Computed values

[r2SCAN on r2SCAN+rVV10 geometries] pristine W(110), surface W atom (bonded to 10 W, and to O of the adsorbate; level with the adsorbate-free surface's top heavy atom; one of 3 alike) beside intact adsorbed OH, coverage 0.88 per nm²: Bader charge of W (ground state) = 0.14 e, Bader charge of W (with the core hole, counting its charge) = -0.41 e, range of the initial-state W 4f7/2 shifts over the like atoms (highest less lowest) = 0.12 eV